When In3N2As (space group Imm2) (-1% biaxial strain in the (001) plane) is calculated with SevenNet-l3i5 (machine-learned potential), the strain-induced change in total energy is 1.002 meV atom⁻¹ and the average in-plane stress (tensile positive) is -0.822 GPa.